Calculated properties

When CdTe (F-43m) is measured, the electron mass is 0.11 m_e (density-of-states).
Task: estimate the PBE result for wurtzite CdTe (space group P63mc).
Answer: effective mass of electrons 0.06 m_e